Simulation summary

Task: estimate the PBEsol result for Mo$_2$SiGe$_3$ (space group Cm).
Answer: formation energy -0.32 eV per atom